Simulation summary

Hf₂AlN MAX phase (P6₃/mmc) by r2SCAN -> net magnetization 0.00 Bohr magnetons per atom
GaPSe₂S₂ (C2) by r²SCAN+rVV10 -> net magnetization 0.00 Bohr magnetons per atom
NbRhSi (Pnma) by r2SCAN -> net magnetization 0.00 Bohr magnetons per atom
rhombohedral K₂Sn₂O₃ by r²SCAN+rVV10 -> net magnetization 0.00 Bohr magnetons per atom
HfTi₂C₃ (P3̄m1) by r2SCAN -> net magnetization 0.00 Bohr magnetons per atom
Ga₄SnSb₂Te (I4̄) by HSE06 -> net magnetization 0.00 Bohr magnetons per atom
Mn₃Sn₂ (Pnma) by r2SCAN (remark: the magnetic order is undecided) -> net magnetization 2.13 Bohr magnetons per atom
Mn₅Ni₈Sn₃ (R3̄m) by r2SCAN -> net magnetization 1.43 Bohr magnetons per atom